gaseous MoCpH(CO)3, name: tricarbonyl(cyclopentadienyl)hydridomolybdenum; ωB97X-D3(BJ); largest C-Mo-Cp angle: 126 degrees; smallest C-Mo-H angle: 66 degrees; largest C-Mo-H angle: 124 degrees; Cp-Mo-H angle: 115 degrees